Calculated properties

1. hydroxylated α-cristobalite SiO2(101) (single silanols, 4.9 OH/nm²), band of the O-H stretch of hydrogen-bonded OH bonded to Ta (one mode per cell) at the reacting site before the step Ta-O-H* + HfCl4 → Ta-O-HfCl3* + HCl (earlier: TaCl5 binds at O-H and loses Cl as HCl, then H2O replaces the grafted group's Cl with OH, releasing HCl (four times)), 1.6 nm² surface cell: PBEsol mean internuclear distance r of the bonds taking part in the stretch 0.997 angstrom